Simulation summary

[PBEsol] YAuSTe (R-3m, rhombohedral): calculated E_gap = 1.0 eV